Formula & Space group & Method & Remark & Calculated band gap [eV] \\
\hline
scheelite-type PbMoO$_4$ & - & HSE06 hybrid DFT & - & 3.61 \\
Ta$_3$Te$_2$ & I4/mmm & vdW-DF-cx & - & 0.00 \\
ZnSiAsP & I212121 & G0W0 with spin-orbit coupling & - & 1.92 \\
YSc3O6 & Ia-3 & HSE06 hybrid DFT & - & 5.42 \\
AgZnInS$_3$ & Cm & HSE06 hybrid DFT & - & 1.56 \\
TmY$_{15}$O$_{24}$ & C2 & r2SCAN meta-GGA & 4f levels left out & 4.67 \\
ScAlCO & P6$_3$mc & HSE06 hybrid DFT & - & 2.17 \\
CdZn3Te4 & P-43m & HSE06 hybrid DFT & - & 2.04 \\